Simulation summary

DFT-r2SCAN gives ThCN in C2/m a first-neighbor distance r(C–C) of 1.25 Å and a minimum thorium–nitrogen bond distance d_min of 2.36 Å. r2SCAN+rVV10 predicts that Rb3SnS3 in C2/m has an atomic volume of 33.0 A^3/atom. r2SCAN+rVV10 predicts that C8H19N3O2SSn2 in P-1 has a Vzz at the S nucleus of 22.1 ×10²¹ V/m², an electric field gradient asymmetry η at the sulfur nucleus of 0.46, a magnitude of CQ(S) of 37.1 MHz and a maximum sulfur nuclear quadrupole resonance (NQR) frequency of 19.2 MHz. r2SCAN+rVV10 shifted to the HSE06 gap predicts that NaTl3Be2Cl8 in P-3m1 has a refractive index n (λ → ∞) of 1.88, an electronic contribution to the dielectric constant of 3.53, an index of refraction n for 589 nm light of 1.92, a zero-frequency electronic birefringence Δn(0) of 0.044, a birefringence value (Δn) at λ = 589 nm of 0.047 and an Abbe number Vd of 29. DFT-r2SCAN gives Y2MnIr3 in R-3m an Y 4d electron count per atom (filled states) of 2.2, an EF-referenced center of mass of the occupied Y 4d partial DOS of -2.75 eV, a Mn 3d electron count per atom (filled states) of 5.6, an EF-referenced center of mass of the occupied Mn 3d partial DOS of -2.91 eV, an Ir 5d electron count per atom (filled states) of 8.0 and an EF-referenced center of mass of the occupied Ir 5d partial DOS of -2.93 eV. DFT-r2SCAN predicts that W2RhIr in Pmm2 has a N(EF) of 0.64 per eV per atom. r2SCAN+U predicts that AgNiCl2F3 in C2/c has an Ag 4d electron count per atom (filled states) of 9.1, an occupied Ag 4d band centre relative to the VBM of -3.84 eV, a Ni 3d electron count per atom (filled states) of 8.1, an occupied Ni 3d band centre relative to the VBM of -2.41 eV, a Cl 3p electron count per atom (filled states) of 5.4 and an occupied Cl 3p band centre relative to the VBM of -1.83 eV. DFT-r2SCAN predicts that CaNb2Ir2 in I4/mmm has a heat of formation of -0.55 eV/atom. DFT-r2SCAN predicts that MgRuZn in Imma has an Im ε_inter at ħω = 3 eV of 14 and an Im ε_inter at ħω = 5 eV of 5.5. DFT-HSE06 gives CsPaSe2Cl in P21/m a calculated direct gap Eg^dir of 2.36 eV. r2SCAN+rVV10 predicts that C8H22N8NiO10 in P-1 has an energy separation between the spin-up and spin-down valence band maxima of 0.02 eV and an absolute difference between majority- and minority-spin CBM energies of 0.76 eV. r2SCAN+rVV10 predicts that C32H30CoN2O10 in P-1 has a magnetisation μ0M of 0.050 T. DFT-r2SCAN gives NaHgPO4 in Cmcm a shear elastic modulus of 36.0 GPa, a modulus of elasticity of 93.4 GPa, a Poisson's ratio of 0.30, a ρ of 5.95 g/cm^3, a bulk modulus (K) of 67.0 GPa and a universal elastic anisotropy index of 1.6. DFT-r2SCAN gives WFeNi2 in I4/mmm a N(EF) of 0.67 per eV per atom. DFT-r2SCAN gives Ba2As6O11 in P-1 an average Bader volume per Ba atom of 24.3 Å³, an average Bader volume per As atom of 17.9 Å³ and an average Bader volume per O atom of 15.0 Å³. DFT-r2SCAN gives Y3CoNi in C2/m an average Bader charge of Y of 1.17 e, an average Bader charge of Co of -1.97 e and an average Bader charge of Ni of -1.54 e. DFT-r2SCAN gives Ca3LaZn4 in P4/mmm a La 5d electron count per atom (filled states) of 2.9, an EF-referenced center of mass of the occupied La 5d partial DOS of -1.54 eV, a La 4f electron count per atom (filled states) of 0.2, an EF-referenced center of mass of the occupied La 4f partial DOS of -0.88 eV, a Zn 3d electron count per atom (filled states) of 10 and an EF-referenced center of mass of the occupied Zn 3d partial DOS of -7.19 eV. DFT-r2SCAN gives Sc4NiRh in C2/c a ħω_p (intraband, unscreened) of 2.22 eV, a minimum unscreened plasma energy over polarizations of 1.58 eV, a first (lowest) plasmon energy of 12.05 eV, a LSPR quality factor −ε′/ε″ (λ = 633 nm) of 0.08, an αs (opaque sample) of 45 % and a T_vis of a 10 nm film of 33 %. DFT-r2SCAN predicts that FeCo2Pt6 in Fmmm (remark: metallic, and in good metals electrons carry most of the heat) has a K/G of 2.50, a longitudinal wave velocity of 4.54 km s⁻¹, a S-wave velocity VS of 2.32 km s⁻¹, an average elastic wave velocity vm of 2.60 km s⁻¹, a θD of 320 K and a minimum lattice thermal conductivity of 0.87 W/m-K. DFT-r2SCAN predicts that Sc2PtGa3 in P3m1 has an electronic density of states N(EF) with SO coupling of 0.53 per eV per atom. DFT-r2SCAN predicts that Sc3Ni4Sn4 in Immm has a ρλ along the worst axis of 57.0 ×10⁻¹⁶ Ω m². DFT-r2SCAN gives UCoAs2 in P4/nmm a reflectance dip wavelength of 530 nm and a reflectance at the local minimum of the reflection spectrum of 47 %. DFT-r2SCAN gives NiPt2Ag in R-3m an Im ε_inter at ħω = 3 eV of 12 and an Im ε_inter at ħω = 5 eV of 4.9. DFT-r2SCAN predicts that silver bismuth disulfide in R-3m has a C11 of 109 GPa, a C12 of 55.8 GPa, a C13 of 51.7 GPa, a C33 of 81.3 GPa, a C44 of 12.3 GPa and a C14 of -1.1 GPa.